Calculated properties

Within ωB97X-D3(BJ), gaseous n-C3F7I (name: heptafluoro-1-iodopropane) is found to have a Hirshfeld (stockholder) charge of each F atom of -0.06 e, a lowest Hirshfeld (stockholder) charge at any one carbon centre of 0.08 e, a most positive Hirshfeld charge on a single C atom of 0.20 e and a charge on the I atom from Hirshfeld population analysis (HPA) of 0.05 e.
Within ωB97X-D3(BJ), gaseous Hhfac (name: hexafluoroacetylacetone (enol)) is found to have a Hirshfeld (stockholder) charge of each F atom of -0.07 e, a minimum q_Hirshfeld over C atoms not bonded to H of 0.09 e, a maximum partial charge (Hirshfeld) on one C with no bonded H neighbors of 0.24 e, a total Hirshfeld charge of the OH moiety of 0.02 e, a total Hirshfeld charge of the CH moiety of -0.05 e and a Hirshfeld charge on the O atom not bonded to H of -0.21 e.
gaseous CH3CF2⁻ (singlet, anion of: 1,1-difluoroethyl radical) was studied in ωB97X-D3(BJ), where its Hirshfeld (stockholder) charge of each F atom equals -0.24 e, its Hirshfeld charge on the C atom not bonded to H equals -0.30 e and its total Hirshfeld charge of the CH3 moiety equals -0.21 e.
gaseous CF3CN⁺ (doublet, cation of: trifluoroacetonitrile) was studied in ωB97X-D3(BJ), where its Hirshfeld (stockholder) charge of each F atom equals 0.03 e, its lowest Hirshfeld (stockholder) charge at any one carbon centre equals 0.33 e, its most positive Hirshfeld charge on a single C atom equals 0.37 e, its charge on the N atom from Hirshfeld population analysis (HPA) equals 0.22 e, its lowest Hirshfeld spin population on a single F atom equals 0.00 and its highest Hirshfeld spin population among the fluorine atoms equals 0.04.
Within ωB97X-D3(BJ), gaseous 1,2,4,5-C6H2F4 (name: 1,2,4,5-tetrafluorobenzene) is found to have a Hirshfeld (stockholder) charge of each F atom of -0.06 e, a Hirshfeld charge on each C atom that bears no H of 0.05 e and a charge on each CH unit by Hirshfeld partitioning of 0.02 e.
Within ωB97X-D3(BJ), gaseous C2F5Br (name: bromopentafluoroethane) is found to have a Hirshfeld (stockholder) charge of each F atom of -0.07 e, a lowest Hirshfeld (stockholder) charge at any one carbon centre of 0.11 e, a most positive Hirshfeld charge on a single C atom of 0.19 e and a charge on the Br atom from Hirshfeld population analysis (HPA) of 0.02 e.
gaseous 2-C4F6 (name: hexafluoro-2-butyne) was studied in ωB97X-D3(BJ), where its Hirshfeld (stockholder) charge of each F atom equals -0.06 e, its lowest Hirshfeld (stockholder) charge at any one carbon centre equals -0.06 e and its most positive Hirshfeld charge on a single C atom equals 0.24 e.
Within ωB97X-D3(BJ), gaseous CF3CO (name: trifluoroacetyl radical) is found to have a Hirshfeld (stockholder) charge of each F atom of -0.06 e, a lowest Hirshfeld (stockholder) charge at any one carbon centre of 0.09 e, a most positive Hirshfeld charge on a single C atom of 0.22 e, a charge on the O atom from Hirshfeld population analysis (HPA) of -0.13 e, a Hirshfeld spin population on each F atom of 0.01 and a lowest Hirshfeld spin population on a single C atom of 0.14.